First-principles data

α-cristobalite SiO2(101) slab terminated by 2.4 Me3SiO and 2.4 OH groups per nm² of surface, N atom (in a molecule with no bond to the surface; bonded to H, C and N; donating an H bond to O) of intact adsorbed 1,2,4-triazole, coverage 0.61 × 10¹⁴ cm⁻² | PBEsol ΔSCF on r2SCAN+rVV10 geometries (remark: its lab check passed, but had no case like this; one of several forms of this termination) | N 1s binding energy (referenced to the vacuum level of the adsorbate-free surface, calibrated to one measured line): 406.26 eV